Simulation summary

When 1T-titanium disulfide is calculated with r2SCAN meta-GGA, the spectral width of the hyperbolic region is 0.00 eV, the chroma √(a*² + b*²) is 25, the CIELAB lightness is 73, the a* (CIE 1976 L*a*b*) is -6, the b* is 25 and the flat-surface absorptance averaged over the solar spectrum is 58 %.
We ran DD-RSH-CAM with spin-orbit coupling on Li2CdSiS4 (Pmn21) and found that its computed difference between the lowest direct and fundamental band gaps (E$_{dir}$ − E$_{g}$) in DD-RSH-CAM is 0.03 eV.
We ran rev-vdW-DF2 on half-Heusler MgLiSb (F$\bar{4}$3m, No. 216) and found that its mass density is 3.48 g/cm3 and its decomposition energy ΔE$_{d}$ (compound minus competing phases) is -81 meV per atom.
We ran r2SCAN+rVV10 on BeRbP (P6$_{3}$/mmc, No. 194) and found that its mass density is 3.13 g/cm3, its decomposition energy ΔE$_{d}$ (compound minus competing phases) is 77 meV per atom and its E$_{coh}$ per atom is 3.27 eV/atom.
When BiCaK (P4/nmm, No. 129) is calculated with r2SCAN meta-GGA, the mass density is 3.90 g/cm3, the decomposition energy ΔE$_{d}$ (compound minus competing phases) is -76 meV per atom and the E$_{coh}$ per atom is 2.62 eV/atom.
We ran r2SCAN meta-GGA on YSiH (Cmcm) and found that its formation energy from the elements is -0.8 eV/atom.
When Ga$_{8}$Mg (I4/mmm, No. 139) is calculated with r2SCAN meta-GGA, the average volume per atom is 18 Å³/atom.
We ran r2SCAN+rVV10 on KP$_{7}$ (P2$_{1}$/m, No. 11) and found that its formation energy from the elements is -0.2 eV/atom.